First-principles data

| compound | symmetry | method | STH binding energy [eV] | energy of the self-trapped hole level above the valence band maximum [eV] | hole polaron migration barrier [eV] |
|---|---|---|---|---|---|
| tetragonal Rb2CaCdF6 | #124 | r2SCAN | 0.83 | 2.38 | 0.18 |